Computed values

At the r²SCAN level, BaB₂O₄ (Pbcn) (remark: without LO-TO splitting) shows a top zone-centre optical mode of 1561 cm-1.

According to r²SCAN+SOC, n-type carriers in TeSe₂ (C2) (remark: The undoped crystal's own electrons and holes change the coefficient by 10 μV/K or more up to 10¹⁹ per cm³ at 900 K, and the second set's often at heavier doping and lower temperature too. Those values hang on the gap, and on giving electrons and holes the same relaxation time. r2SCAN usually makes a gap too narrow. HSE06 gives these bands a gap of 1.05 eV) has a largest ratio of power factor to scattering time at room temperature with a thermopower of at least 100 μV/K in magnitude of 3.5 ×10¹⁰ W/(m K² s).

At the HSE06+SOC level, n-type carriers in MoMgTeO₆ (P2₁2₁2) shows a maximum power factor per unit relaxation time (PF/τ) at room temperature of 14 ×10¹⁰ W/(m K² s), a maximum power factor per unit relaxation time (PF/τ) at 600 K of 35 ×10¹⁰ W/(m K² s) and a maximum power factor per unit relaxation time (PF/τ) at 900 K of 47 ×10¹⁰ W/(m K² s).

According to r²SCAN+U, FeBiO₃ (P4mm) has a percent expansion of the a axis for 1% volume expansion of 0.18 and a percentage lattice strain Δc/c at 1% volume dilatation of 0.63.

According to r²SCAN+SOC, valence-band holes in ZnNa₂Ge (Cmcm) (remark: The undoped crystal's own electrons and holes change the coefficient by 10 μV/K or more up to 10²⁰ per cm³ at 300 K, up to 10²⁰ at 600 K and up to 10²⁰ at 900 K, and the second set's often at heavier doping and lower temperature too. Those values, of which some even have their sign reversed, hang on the overlap, and on giving electrons and holes the same relaxation time. r2SCAN can close a real gap. HSE06 gives these bands no gap) has a Seebeck coefficient S at room temperature and doping concentration 1e+18 cm⁻³ of -35 μV K⁻¹, a Seebeck coefficient S at room temperature and doping concentration 1e+19 cm⁻³ of -32 μV K⁻¹, a Seebeck coefficient S at room temperature and doping concentration 1e+20 cm⁻³ of -1 μV K⁻¹ and a Seebeck coefficient S at room temperature and doping concentration 1e+21 cm⁻³ of 25 μV K⁻¹.

According to r²SCAN+SOC, Ba2Bi2O5 (P4/mmm) (remark: The undoped crystal's own electrons and holes change the coefficient by 10 μV/K or more up to 10²⁰ per cm³ at 300 K, up to 10²⁰ at 600 K and up to 10²⁰ at 900 K, and the second set's often at heavier doping and lower temperature too. Those values, of which some even have their sign reversed, hang on the overlap, and on giving electrons and holes the same relaxation time. r2SCAN can close a real gap. HSE06 gives these bands no gap) has a 300 K intrinsic carrier concentration of 2.4e+20 cm^-3, a 600 K intrinsic carrier concentration of 2.6e+20 cm^-3 and a 900 K intrinsic carrier concentration of 2.8e+20 cm^-3.

At the r²SCAN level, α-Zn₃P₂O₈ (C2/c) shows an enthalpy of formation of -2.1 eV per atom. Measurements on Zn3P2O8 (phase not stated) find a formation enthalpy of -2892 kJ/mol (298 K).

At the r²SCAN level, orthorhombic SnF₂ (remark: without LO-TO splitting) shows a top zone-centre optical mode of 454 cm-1.

At the r²SCAN+SOC level, valence-band holes in Pd₄ZrHf₂Sb₄ (I4̄2m) (remark: The undoped crystal's own electrons and holes change the coefficient by 10 μV/K or more up to 10¹⁹ per cm³ at 900 K, and the second set's often at heavier doping and lower temperature too. Those values hang on the gap, and on giving electrons and holes the same relaxation time. HSE06 gives these bands a gap of 0.93 eV) shows a Seebeck coefficient S at T = 600 K and doping concentration 1e+18 cm⁻³ of 685 μV K⁻¹, a Seebeck coefficient S at T = 600 K and doping concentration 1e+19 cm⁻³ of 494 μV K⁻¹, a Seebeck coefficient S at T = 600 K and doping concentration 1e+20 cm⁻³ of 299 μV K⁻¹ and a Seebeck coefficient S at T = 600 K and doping concentration 1e+21 cm⁻³ of 120 μV K⁻¹.

At the HSE06+SOC level, BaCuAs (P-6m2) shows a 600 K intrinsic carrier concentration of 6.7e+17 cm^-3 and a 900 K intrinsic carrier concentration of 7.5e+18 cm^-3.

At the PBEsol+SOC level, NiIr8 (I4/mmm) shows a root-mean-square Fermi velocity of 0.37 ×10⁶ m/s, a ħω_ln of 18 meV, an Allen–Dynes root-mean-square phonon frequency ω2 of 19 meV, a λ⟨ω²⟩ of 160 meV², a median phonon energy weighted by α²F(ω)/ω of 18 meV and a ħω_max of 26 meV.

According to HSE06+SOC, Ag2SnSeS2 (Cmc21) has a 600 K intrinsic carrier concentration of 1.3e+15 cm^-3 and a 900 K intrinsic carrier concentration of 7.8e+16 cm^-3.